According to PBE0-D3(BJ)/SMD//B3LYP-D4, HF2⁻-induced splitting of Ge(SiH3)(OH)2-SiH3 (SiGe model cluster) at its Ge–Si bond under aqueous conditions (3 additional explicit water molecules, 1 M etchant, associative mechanism) (remark: this method missed its lab check; the change with temperature is unreliable; ωB97M-V's barriers for Ge and SiGe are far above those from measured etch rates) has a per-bond log10 TST rate (rate in s⁻¹) for 1 M etchant at T = 80 °C of -8.1. At the r2SCAN-D4/SMD//B3LYP-D4 level, neutral aqueous hydrolysis of InCl2(H2O)–SbH2 (a cluster mimicking InSb) at the In–Sb bond (pure-water hydrolysis, 3 explicit water molecules added) (remark: this method missed its lab check; the change with temperature is unreliable; the metal has fewer neighbors than in many solids, so may react far more easily than its film; the metal may hold too few waters; ωB97M-V's barriers on metals are below measured ones) shows a common logarithm of the transition-state theory (TST) rate per bond per second in pure water at 80 °C of -4.8 and a common logarithm of the transition-state theory (TST) rate per bond per second in pure water at 160 °C of -3.1. At the ωB97M-V/C-PCM//B3LYP-D4 level, the oxidation of the Ge–Si bond in the SiGe cluster model Ge(SiH3)(OH)2-SiH3 by H2O2 in aqueous solution (microsolvated by 3 additional H2O, c(etchant) = 1 mol/L, oxidation in multiple steps) (remark: this method missed its lab check; the change with temperature is unreliable; ωB97M-V's barriers for Ge and SiGe are far above those from measured etch rates) shows a per-bond log10 TST rate (rate in s⁻¹) for 1 M etchant at T = 80 °C of -1.7. At the PBE0-D3(BJ)/SMD//B3LYP-D4 level, aqueous Si-N acid hydrolysis of Si(NH2)2F-N(SiH3)2 (SiN cluster model) with H3O⁺ (3 additional explicit water molecules, 1 M etchant, associative mechanism) (remark: this method missed its lab check; the change with temperature is unreliable; probably overstates the barrier, as another protonated group would leave first; ωB97M-V's Si-N barriers are far below those from measured etch rates) shows a per-bond log10 TST rate (rate in s⁻¹) for 1 M etchant at T = 80 °C of 5.7 and a per-bond log10 TST rate (rate in s⁻¹) for 1 M etchant at T = 160 °C of 6.5. At the LC-ωPBE-D3(BJ)/SMD//B3LYP-D4 level, the rupture of the Ti–N bond of Ti(OH)3-NHTi(OH)3 (a molecular model of the oxidised surface of titanium nitride) by the OH⁻ anion in water (3 extra explicit H2O, [etchant] = 1 M, hydrolysis pathway) (remark: this method missed its lab check; the change with temperature is unreliable; the metal has fewer neighbors than in many solids, so may react far more easily than its film; the metal may hold too few waters; ωB97M-V's barriers on metals are below measured ones; forms with a further bridge, which can be much lower, were left out) shows a per-bond log10 TST rate (rate in s⁻¹) for 1 M etchant at T = 80 °C of 10.3. At the ωB97M-V/C-PCM//B3LYP-D4 level, the SiF-NH + HF2⁻ reaction (aq, Si–N cleavage, corner site of the Si4(NH)6 cage model of silicon nitride, other corners bearing H) (3 additional explicit water molecules, 1 M etchant, associative mechanism) (remark: this method missed its lab check; the change with temperature is unreliable; ωB97M-V's Si-N barriers are far below those from measured etch rates) shows a per-bond log10 TST rate (rate in s⁻¹) for 1 M etchant at T = 80 °C of 4.0. At the r2SCAN-D4/SMD//B3LYP-D4 level, the aqueous cleavage of the Si-N bond of Si(NH2)3-NHSi(NH2)3 (a cluster model of silicon nitride) by HF (3 further explicit waters, etchant at 1 mol/L, associative path) (remark: this method missed its lab check; the change with temperature is unreliable; probably overstates the barrier, as another protonated group would leave first; ωB97M-V's Si-N barriers are far below those from measured etch rates) shows a per-bond log10 TST rate (rate in s⁻¹) for 1 M etchant at T = 80 °C of 6.0. According to LC-ωPBE-D3(BJ)/SMD//B3LYP-D4, the aqueous cleavage of the Si-H bond of Si(AsH2)(SiH3)(OH)-H (a cluster model of silicon with arsenic) by OH⁻ (3 additional explicit water molecules, 1 M etchant, associative mechanism) (remark: this method missed its lab check; the change with temperature is unreliable) has a per-bond log10 TST rate (rate in s⁻¹) for 1 M etchant at T = 80 °C of 3.5.